Computed values

At the vdW-DF2 level, enol-Hacac adsorbed on clean RuO2(110) (coverage 0.85 per nm², intact) (remark: at best metastable, as a reacted form is lower in r2SCAN+rVV10) shows a shortest C_ads–O_surf bond distance of 1.37 Å.